Computed values

| compound | space group | system | method | computed band gap [eV] |
|---|---|---|---|---|
| Pb2SnS2Te | P-3m1 | (11-20) surface, 6.4 Å film | HSEsol | 0.0 |